Formula; Space group; System; Functional; Remark; Result
rhombohedral ZnInGaO₄; R3m; Ti substitutional on Zn (TiZn), ordered host, defect charge +2, defect density 1E20/cm³, carrier scattering of phonons omitted, direction-averaged; r²SCAN + T-matrix and Boltzmann transport; "this method missed its lab check on dopants that give free carriers; the defect's scattering is probably a little low; the real, disordered material conducts heat much less well"; lattice thermal conductivity at 300 K (with only the defect's force-constant change) 21.7 W/(m K)
wurtzite AlN; -; C at an interstitial site (Cᵢ), -2 charge state, 1 × 10²⁰ defects per cm³, excluding phonon scattering by free carriers; HSE06 (partly with r²SCAN force constants) + T-matrix and Boltzmann transport; "the same calculation in r2SCAN missed its lab check on dopants that give free carriers; the defect's scattering is probably a little low; from a small supercell, whose images affect the defect strongly"; "lattice thermal conductivity at 300 K (perpendicular to c) 144 W/(m K); lattice thermal conductivity at 300 K (along c) 128 W/(m K)"
monoclinic HfO₂; -; Si substitutional on Hf (SiHf), -2 charge state, excluding phonon scattering by free carriers, isotropic average; HSE06 (partly with r²SCAN force constants) + T-matrix and Boltzmann transport; "the same calculation in r2SCAN missed its lab check on dopants that give free carriers; the defect's scattering is probably a little low; the host's anharmonic force constants fit less well than usual"; "lattice thermal conductivity at 300 K (1e17 defects/cm³) 13.1 W/(m K); lattice thermal conductivity at 300 K (1e18 defects/cm³) 13.0 W/(m K); lattice thermal conductivity at 300 K (1e19 defects/cm³) 12.7 W/(m K); lattice thermal conductivity at 300 K (1e20 defects/cm³) 10.7 W/(m K); lattice thermal conductivity at 300 K (1e21 defects/cm³) 5.62 W/(m K)"
4H-SiC; P6₃mc; B substitutional on C (BC), 4H, C(k) site, q = -1, free-carrier scattering neglected, directionally averaged; HSE06 (partly with r²SCAN force constants) + T-matrix and Boltzmann transport; "the same calculation in r2SCAN missed its lab check on dopants that give free carriers; the defect's scattering is probably a little low; the change in the bonds probably reaches beyond the atoms calculated"; "lattice thermal conductivity at 300 K (1e17 defects/cm³) 472 W/(m K); lattice thermal conductivity at 300 K (1e18 defects/cm³) 471 W/(m K); lattice thermal conductivity at 300 K (1e19 defects/cm³) 467 W/(m K); lattice thermal conductivity at 300 K (1e20 defects/cm³) 433 W/(m K); lattice thermal conductivity at 300 K (1e21 defects/cm³) 306 W/(m K)"
bixbyite In₂O₃; -; Cu at an interstitial site (Cuᵢ), +1 charge state, 1 × 10²⁰ defects per cm³, excluding phonon scattering by free carriers; PBEsol (partly with r²SCAN force constants) + T-matrix and Boltzmann transport; "the same calculation in r2SCAN missed its lab check on dopants that give free carriers; the defect's scattering is probably a little low; rough, as an atom is too loosely held to be harmonic"; lattice thermal conductivity at 300 K (with only the defect's force-constant change, as if it had no mass) 6.49 W/(m K)
cubic BN; F4̄3m; H at an interstitial site (Hᵢ), charge-neutral, 1 unpaired spin; HSE06 (partly with r²SCAN force constants) + T-matrix and Boltzmann transport; "the same calculation in r2SCAN missed its lab check; leaves out scattering by the defect's spin or reorientation; from a small supercell, whose images affect the defect strongly"; "lattice thermal conductivity at 300 K (1e17 defects/cm³) 904 W/(m K); lattice thermal conductivity at 300 K (1e18 defects/cm³) 896 W/(m K); lattice thermal conductivity at 300 K (1e19 defects/cm³) 831 W/(m K); lattice thermal conductivity at 300 K (1e20 defects/cm³) 573 W/(m K); lattice thermal conductivity at 300 K (1e21 defects/cm³) 273 W/(m K)"
zinc blende InAs; F4̄3m; Sb substitutional on In (SbIn), +2 charge state, 1 × 10²⁰ defects per cm³, excluding phonon scattering by free carriers; r²SCAN + T-matrix and Boltzmann transport; "this method missed its lab check on dopants that give free carriers; the host's gap nearly or wholly closes in this functional"; lattice thermal conductivity at 300 K (with only the defect's mass change) 24.1 W/(m K)
monoclinic Ga₂O₃; -; Nb substitutional on Ga (NbGa), octahedrally coordinated Ga site, charge state +2, 1×10²⁰ defects per cm³, excluding scattering by free carriers, lattice constants a > c > b; HSE06 (partly with r²SCAN force constants) + T-matrix and Boltzmann transport; "the same calculation in r2SCAN missed its lab check on dopants that give free carriers; the defect's scattering is probably a little low"; "lattice thermal conductivity at 300 K (along a) 10.5 W/(m K); lattice thermal conductivity at 300 K (along b) 16.0 W/(m K); lattice thermal conductivity at 300 K (perpendicular to a and b) 13.9 W/(m K)"
zinc-blende InP; F-43m; interstitial H, charge +1, no free-carrier scattering, 1e20 defects/cm³; HSE06 (partly with r²SCAN force constants) + T-matrix and Boltzmann transport; "the same calculation in r2SCAN missed its lab check on dopants that give free carriers; the defect's scattering is probably a little low; rough, as an atom is too loosely held to be harmonic"; "lattice thermal conductivity at 300 K (free paths limited by boundaries to 20 nm) 3.88 W/(m K); lattice thermal conductivity at 300 K (free paths limited by boundaries to 100 nm) 8.21 W/(m K); lattice thermal conductivity at 300 K (free paths limited by boundaries to 1000 nm) 14.5 W/(m K)"
diamond-cubic Ge; -; S on a lattice site (SGe), neutral, defect concentration 1 × 10²⁰ cm⁻³; PBEsol (partly with r²SCAN force constants) + T-matrix and Boltzmann transport; "the same calculation in r2SCAN missed its lab check; rough, as its electronic state depends on the k-points; the host's gap nearly or wholly closes in this functional; the force constants are rough"; "lattice thermal conductivity at 300 K (free paths limited by boundaries to 20 nm) 5.94 W/(m K); lattice thermal conductivity at 300 K (free paths limited by boundaries to 100 nm) 10.8 W/(m K); lattice thermal conductivity at 300 K (free paths limited by boundaries to 1000 nm) 17.3 W/(m K)"
alpha-Al2O3; R-3c; Li on Al's site, charge -2, no free-carrier scattering, 1e20 defects/cm³, averaged over directions; PBEsol (partly with r²SCAN force constants) + T-matrix and Boltzmann transport; "the same calculation in r2SCAN missed its lab check on dopants that give free carriers; the defect's scattering is probably a little low"; "lattice thermal conductivity at 300 K (free paths limited by boundaries to 20 nm) 11.3 W/(m K); lattice thermal conductivity at 300 K (free paths limited by boundaries to 100 nm) 18.6 W/(m K); lattice thermal conductivity at 300 K (free paths limited by boundaries to 1000 nm) 27.6 W/(m K)"
zinc-blende GeSi; F-43m; Bi on Ge's site, ordered model, charge +1, no free-carrier scattering, 1e20 defects/cm³; PBEsol (partly with r²SCAN force constants) + T-matrix and Boltzmann transport; "the same calculation in r2SCAN missed its lab check on dopants that give free carriers; the real, disordered material conducts heat much less well"; "lattice thermal conductivity at 300 K (free paths limited by boundaries to 20 nm) 7.56 W/(m K); lattice thermal conductivity at 300 K (free paths limited by boundaries to 100 nm) 15.1 W/(m K); lattice thermal conductivity at 300 K (free paths limited by boundaries to 1000 nm) 24.3 W/(m K)"
zinc blende AlP; -; F substitutional on P (FP), off-centre F configuration, q = +2, n_def = 1 × 10^20 cm^-3, phonon–electron scattering omitted; r²SCAN + T-matrix and Boltzmann transport; "this method missed its lab check on dopants that give free carriers; the defect's scattering is probably a little low"; "lattice thermal conductivity at 300 K (free paths limited by boundaries to 20 nm) 9.55 W/(m K); lattice thermal conductivity at 300 K (free paths limited by boundaries to 100 nm) 17.0 W/(m K); lattice thermal conductivity at 300 K (free paths limited by boundaries to 1000 nm) 27.0 W/(m K)"
wurtzite BeO; P6₃mc; S substitutional on O (SO), charge state 0, defect concentration 1×10²⁰ cm⁻³, orientational average; HSE06 (partly with r²SCAN force constants) + T-matrix and Boltzmann transport; the same calculation in r2SCAN missed its lab check; "lattice thermal conductivity at 300 K (free paths limited by boundaries to 20 nm) 46.9 W/(m K); lattice thermal conductivity at 300 K (free paths limited by boundaries to 100 nm) 107 W/(m K); lattice thermal conductivity at 300 K (free paths limited by boundaries to 1000 nm) 178 W/(m K)"
cubic BAs; -; boron vacancies, -3 charge state, excluding phonon scattering by free carriers; PBEsol (partly with r²SCAN force constants) + T-matrix and Boltzmann transport; "the same calculation in r2SCAN missed its lab check on dopants that give free carriers; from a small supercell, whose images affect the defect strongly; a lower structure may have been missed; this charge state may not be the stable one"; "lattice thermal conductivity at 300 K (1e17 defects/cm³) 1220 W/(m K); lattice thermal conductivity at 300 K (1e18 defects/cm³) 965 W/(m K); lattice thermal conductivity at 300 K (1e19 defects/cm³) 381 W/(m K); lattice thermal conductivity at 300 K (1e20 defects/cm³) 111 W/(m K); lattice thermal conductivity at 300 K (1e21 defects/cm³) 39.8 W/(m K)"
MgO; Fm-3m; Nb on Mg's site, charge +3, no free-carrier scattering, 1e20 defects/cm³; r²SCAN + T-matrix and Boltzmann transport; "this method missed its lab check on dopants that give free carriers; the defect's scattering is probably a little low"; "lattice thermal conductivity at 300 K (free paths limited by boundaries to 20 nm) 14.9 W/(m K); lattice thermal conductivity at 300 K (free paths limited by boundaries to 100 nm) 22.2 W/(m K); lattice thermal conductivity at 300 K (free paths limited by boundaries to 1000 nm) 29.6 W/(m K)"